r2SCAN gives the (010) facet of SrPd2Bi (space group Pna2_1, orthorhombic) (9.7 Å thick film) an average nearest-neighbour interatomic distance of 2.817 Å, a film thickness measured between the outermost atomic centers of 8.536 Å and a separation of the closest pair of atoms of 2.648 Å.

r²SCAN+D3(BJ) gives a 2D sheet of SbSeCl (space group P3m1, trigonal) (2 ML) an average nearest-neighbour interatomic distance of 2.803 Å, a thickness between the outermost atoms of 9.438 Å and an average interlayer distance d of 6.190 Å.

r2SCAN gives the (110) surface of In2GaTe3 (space group I4/mmm) (12.1 Å film) an average nearest-neighbour interatomic distance of 2.954 Å, a film thickness measured between the outermost atomic centers of 9.823 Å and a separation of the closest pair of atoms of 2.791 Å.

r2SCAN gives the (0001) facet of ruthenium (space group R-3m, rhombohedral) (10.7 Å thick film) an average nearest-neighbour interatomic distance of 2.581 Å, a film thickness measured between the outermost atomic centers of 8.403 Å and a separation of the closest pair of atoms of 2.557 Å.

PBEsol predicts that the (0001) facet of AsTe2 (space group P-3m1, trigonal) (10.9 Å thick film) has an average nearest-neighbour interatomic distance of 2.889 Å, a film thickness measured between the outermost atomic centers of 8.781 Å and a separation of the closest pair of atoms of 2.877 Å.

PBEsol predicts that the (100) surface of PtNi4Cu4 (space group I4/mmm) (15.2 Å film) has an average nearest-neighbour interatomic distance of 2.465 Å, a film thickness measured between the outermost atomic centers of 13.76 Å and a separation of the closest pair of atoms of 2.434 Å.

r2SCAN gives the (11-20) facet of PtBi2Se (space group R-3m, rhombohedral) (5.9 Å thick film) an average nearest-neighbour interatomic distance of 2.785 Å, a film thickness measured between the outermost atomic centers of 4.404 Å and a separation of the closest pair of atoms of 2.714 Å.

r2SCAN gives the (010) facet of BaIn2Ga (space group Amm2, orthorhombic) (7.6 Å thick film) an average nearest-neighbour interatomic distance of 3.056 Å, a film thickness measured between the outermost atomic centers of 5.790 Å and a separation of the closest pair of atoms of 2.639 Å.